Computed values

1. ordered Si0.5Ge2.5N4 (No. 6), biaxial ε_∥ = -0.8%, (001) plane: DFT-r2SCAN energy relative to the unstrained cell 2.014 meV/atom, mean in-plane stress, positive in tension -3.149 GPa
2. YScInN3 (P3m1), -0.8% biaxial strain in the (10-10) plane: DFT-PBEsol energy relative to the unstrained cell 2.033 meV/atom, mean in-plane stress, positive in tension -3.138 GPa
3. SnGe5Se2Te4 (No. 8), +2% uniaxial deformation along [001], cell otherwise fixed: PET-OMat-S (machine-learned potential) energy relative to the unstrained cell 2.345 meV/atom, uniaxial stress, positive in tension 1.267 GPa
4. CdMnO2 (No. 166), biaxial ε_∥ = +2.4%, (0001) plane: SevenNet-l3i5 (machine-learned potential) energy relative to the unstrained cell 7.929 meV/atom, mean in-plane stress, positive in tension 4.217 GPa
5. CsNbWO6 (Imma), +1.5% biaxial strain in the (100) plane: DFT-PBEsol energy relative to the unstrained cell 5.214 meV/atom, mean in-plane stress, positive in tension 3.829 GPa
6. Li2HOI (No. 62), +1.8% shear, axes [100] and [010]: DFT-PBE energy relative to the unstrained cell 0.122 meV/atom, shear stress 0.102 GPa
7. Cd6HgTe7 (R3m), -3% uniaxial strain along [0001]: DFT-PBE energy relative to the unstrained cell 4.842 meV/atom, uniaxial stress, positive in tension -1.394 GPa
8. InGaAl2N4 (No. 111), +2% [100] uniaxial strain: DFT-PBE energy relative to the unstrained cell 2.308 meV/atom, uniaxial stress, positive in tension 3.188 GPa
9. CdZn5O6 (No. 8), +1.6% [001] uniaxial strain: DFT-PBEsol energy relative to the unstrained cell 0.853 meV/atom, uniaxial stress, positive in tension 1.472 GPa
10. SnSi2Ge3 (Imm2), -1% uniaxial strain along [001]: GFN1-xTB (tight binding) energy relative to the unstrained cell 0.489 meV/atom, uniaxial stress, positive in tension -0.635 GPa
11. zinc-blende CdTe (No. 216), biaxial ε_∥ = -0.75%, (001) plane: DFT (LDA) energy relative to the unstrained cell 0.527 meV/atom, mean in-plane stress, positive in tension -0.337 GPa
12. fluorite CaF2, -0.5% [001] uniaxial strain: PBE+D3(BJ) energy relative to the unstrained cell 0.226 meV/atom, uniaxial stress, positive in tension -0.708 GPa
13. Ag3Cu3Sn2 (No. 38), biaxial ε_∥ = -1.6%, (001) plane: PET-OMat-S (machine-learned potential) energy relative to the unstrained cell 2.244 meV/atom, mean in-plane stress, positive in tension -1.311 GPa
14. PdPtGe (Amm2), +3.6% shear strain between [010] and [001]: PET-MAD-S 1.6 (machine-learned potential) energy relative to the unstrained cell 1.255 meV/atom, shear stress 0.759 GPa
15. SnGe (Pm), +3.38% shear strain between [010] and [001]: GFN1-xTB (tight binding) energy relative to the unstrained cell 2.291 meV/atom, shear stress 0.729 GPa
16. brookite TiO2 (No. 61), biaxial ε_∥ = -1.5%, (100) plane: GFN1-xTB (tight binding) energy relative to the unstrained cell 3.006 meV/atom, mean in-plane stress, positive in tension -3.444 GPa
17. RbSr3AsSe2 (No. 123), biaxial ε_∥ = -3%, (001) plane: PET-OMat-S (machine-learned potential) energy relative to the unstrained cell 14.50 meV/atom, mean in-plane stress, positive in tension -2.258 GPa
18. InGaScAlO6 (No. 8), +2.4% (001) biaxial strain, out-of-plane dimension fixed: MACE-MPA-0 (machine-learned potential) energy relative to the unstrained cell 13.65 meV/atom, mean in-plane stress, positive in tension 7.047 GPa
19. fcc Ir (No. 225), biaxial ε_∥ = +0.75%, (111) plane: GFN1-xTB (tight binding) energy relative to the unstrained cell 2.330 meV/atom, mean in-plane stress, positive in tension 2.789 GPa
20. cubic Ti2C, biaxial ε_∥ = +1.5%, (001) plane: PET-OMat-S (machine-learned potential) energy relative to the unstrained cell 2.503 meV/atom, mean in-plane stress, positive in tension 1.901 GPa
21. Fe3Co (R-3m), -0.5% uniaxial strain along [11-20]: EAM (force field) energy relative to the unstrained cell 0.053 meV/atom, uniaxial stress, positive in tension -0.330 GPa
22. BaSrZr2O6 (No. 25), -1.5% [010] uniaxial strain: DFT-PBEsol energy relative to the unstrained cell 2.902 meV/atom, uniaxial stress, positive in tension -4.054 GPa
23. Tl2Ga2Se3Te (No. 156), +2.4% [11-20] uniaxial strain: PBE+D3(BJ) energy relative to the unstrained cell 2.211 meV/atom, uniaxial stress, positive in tension 1.087 GPa
24. wurtzite InAs (P63mc), +0.5% biaxial strain in the (11-20) plane: GFN1-xTB (tight binding) energy relative to the unstrained cell 0.317 meV/atom, mean in-plane stress, positive in tension 0.376 GPa
25. Ti2Al3C4 (No. 194), biaxial ε_∥ = +0.5%, (11-20) plane: PET-MAD-S 1.6 (machine-learned potential) energy relative to the unstrained cell 0.621 meV/atom, mean in-plane stress, positive in tension 1.798 GPa
26. WMo6 (No. 69), +2.25% (001) biaxial strain, out-of-plane dimension fixed: EAM (force field) energy relative to the unstrained cell 28.98 meV/atom, mean in-plane stress, positive in tension 12.42 GPa
27. ZnHgSeTe (Pmm2), +4.5% biaxial strain in the (001) plane: DFT-PBEsol energy relative to the unstrained cell 16.43 meV/atom, mean in-plane stress, positive in tension 2.069 GPa
28. ordered Ta1.5Nb1.5Br8 (No. 8), biaxial ε_∥ = +0.5%, (001) plane: rev-vdW-DF2 energy relative to the unstrained cell 0.495 meV/atom, mean in-plane stress, positive in tension 0.617 GPa
29. rock-salt NaI, biaxial ε_∥ = -1%, (111) plane: PET-OMAD-S+D3(BJ) (machine-learned potential) energy relative to the unstrained cell 0.583 meV/atom, mean in-plane stress, positive in tension -0.304 GPa
30. MgTa2O6 (No. 136), -0.8% [001] uniaxial strain: SevenNet-0 (machine-learned potential) energy relative to the unstrained cell 0.613 meV/atom, uniaxial stress, positive in tension -2.091 GPa
31. HfZrTi2O8 (No. 82), biaxial ε_∥ = +0.5%, (001) plane: MACE-MPA-0 (machine-learned potential) energy relative to the unstrained cell 0.737 meV/atom, mean in-plane stress, positive in tension 2.107 GPa
32. NaSr2SiI (No. 99), +2% uniaxial deformation along [001], cell otherwise fixed: DFT-r2SCAN energy relative to the unstrained cell 0.947 meV/atom, uniaxial stress, positive in tension 0.468 GPa